First-principles data

At the r²SCAN+rVV10 level, an Al interstitial in trigonal Te shows a nearest-neighbor Al-Te distance (charge state -1) of 2.55 angstrom.